Task: estimate the TM result for a 2D form of InSiTe3 (space group #12) (1-layer).
Answer: electron affinity 4.3 eV

Task: estimate the HSE06 result for the (11-20) surface of Rb2NaIrCl6 (space group P-3m1) (10.5 Å film).
Answer: electron affinity 3.0 eV